DFT results

Within r²SCAN-D4//ωB97X-D3(BJ), dissociative electron ionisation of an isolated SCl3 molecule into SCl2⁺, atomic chlorine and 2 outgoing electrons (remark: not checked against measurements) is found to have a thermochemical threshold at 0 K of 10.36 eV.

the gas-phase dissociative ionization e⁻ + InCl(OEt) → InCl + OEt⁺ (rearranged) + 2 e⁻ was studied in B2GP-PLYP-D3(BJ)//ωB97X-D3(BJ) (remark: not checked against measurements), where its thermochemical threshold at 0 K equals 7.31 eV.

the gas-phase dissociative ionization e⁻ + GaMe2(AsH3) → GaMe(AsH3)⁺ + CH3 + 2 e⁻ was studied in r²SCAN-D4//ωB97X-D3(BJ) (remark: not checked against measurements), where its thermochemical threshold at 0 K equals 8.46 eV.

Within r²SCAN-D4//ωB97X-D3(BJ), the gas-phase dissociative ionization e⁻ + GaH(NMe3) → Ga(NMe3)⁺ + H + 2 e⁻ (remark: not checked against measurements) is found to have a thermochemical threshold at 0 K of 7.67 eV.